DFT results

| compound | symmetry | method | mixing energy relative to BaMgPH and CaMgPH in the P4/nmm structure [meV per atom] |
|---|---|---|---|
| orthorhombic BaCaMg₂P₂H₂ | Imma, no. 74 | HSE06 | 11.90 |